* KLaTe2 (space group R-3m): perturbation theory (r2SCAN) ion-clamped dielectric constant passed to AMSET 5.7
* Sr3Cu4Zn4 (space group Immm): DFT (r2SCAN) heat of formation -0.1 eV/atom
* CuZn2GaTe4 (space group I-42m): HSE06+D3 magnetization M 0.0 μB per atom
* AgZnInSe3 (space group Cm): DFT (r2SCAN) modulus of elasticity in shear 18 GPa, E 48 GPa
* Ag2MgSnSe4 (space group P-42m): DFT (r2SCAN) atomic volume 27 A^3/atom
* Hf6ON2 (space group P-31m): DFT (r2SCAN) atomic volume 15 A^3/atom
* Zr2Be2Hg (space group Cmmm), spin-orbit: if heavy: the Boltzmann equation for a metal (r2SCAN, scaled by Ziman's formula, with PBEsol's spin-orbit correction) phonon-limited resistivity at 77 K from the Ziman formula (r2SCAN, including any spin-orbit correction) 5.65 micro-ohm cm
* Cd2Ti3O8 (space group P63mc): r2SCANh magnetization M 0.0 μB per atom
* BaRhCd (space group Pnma): DFT (r2SCAN) lowest principal value of ρe-ph at 300 K from the r2SCAN functional 35.99 micro-ohm cm, resistivity ratio of the least conductive to the most conductive direction at the r2SCAN level 1.54, phonon contribution to the resistivity at 77 K (Ziman formula, r2SCAN meta-GGA) 9.94 micro-ohm cm, temperature coefficient of the phonon-limited resistivity at 300 K in r2SCAN 0.342 % per K, Drude scattering time τ at 300 K 15.7 fs, ħω_p (r²SCAN) 2.61 eV
* Zr3TaC4 (space group R-3m): DFT (r2SCAN) rms group velocity of electrons at the Fermi energy 6.97 10⁵ m/s, a-axis plasma frequency 4.81 eV, plasma frequency along the b axis 4.81 eV, c-axis plasma frequency 4.57 eV
* Li2AgIn (space group F-43m): DFT (r2SCAN) degree of current spin polarization (negative when minority-spin dominated) 0.00 %, min. plasma freq. over all directions 7.56 eV, maximum directional plasma frequency ωp,max 7.56 eV, resistivity scaling figure of merit ρ0 × λ 9.8 10⁻¹⁶ Ω m², ρλ along the best axis 9.8 10⁻¹⁶ Ω m², ρ0λ along the worst transport axis 9.8 10⁻¹⁶ Ω m²
* Hf3Ti2Al3 (space group P6_3/mcm), (11-22) facet: DFT (r2SCAN) WF 3.9 eV
* Mg2MnAsO6 (space group P1): Boltzmann equation in r2SCAN+U wave-like tunneling fraction of the lattice thermal conductivity at 300 K from the Boltzmann transport equation with r2SCAN+U 3.00 %, mean fractional phonon linewidth ⟨Γ/ω⟩ at T = 300 K from r²SCAN+U 1.3 %
* ZrAsH (space group P-6m2): hybrid DFT (HSE06) calculated band gap 0.1 eV
* Y2AgAl3 (space group R-3m), start: r²SCAN: G0W0@r2SCAN Fermi-level renormalisation factor Z from single-shot GW on r²SCAN 0.71, G0W0 band narrowing at the Fermi level (r2SCAN starting point) 2 %, G0W0 occupied bandwidth (r2SCAN starting point) 9.01 eV
* GeTe (space group Pnma), temperature: 900, bands: hse06, doping: 20: Boltzmann transport at a constant relaxation time (r2SCAN's bands fitted to HSE06's, with spin-orbit coupling) CRTA Seebeck coefficient α at an n-type carrier density of 10²⁰ cm⁻³ and 900 K -189 uV/K, electron m*_cond at n = 10²⁰ cm⁻³ and 900 K 0.27 m_0, Nv*K* for electrons (n = 10²⁰ cm⁻³, T = 900 K) 3.6, doping-optimized n-type power factor at 900 K for a 10 fs scattering time 56.1 μW/(cm K²), n-type PF_max (best axis, 900 K, τ = 10 fs) 96.0 μW/(cm K²), best-to-worst-axis S²σ ratio at 900 K, at the electron concentration that maximises the best-axis S²σ 5.8